Calculated properties

Within GFN1-xTB (tight binding), In3Al2P4Sb in R3m (+1.5% isotropic strain within the (0001) plane) is found to have a strain energy E_s of 4.168 meV per atom and a mean in-plane normal stress in the tension-positive convention of 1.752 GPa.

Within rev-vdW-DF2, ordered Ba0.8Sr0.2Te in R-3m (+3.6% uniaxial deformation along [0001]) is found to have a strain energy E_s of 6.158 meV per atom and an applied uniaxial stress (σ > 0 for tension) of 1.345 GPa.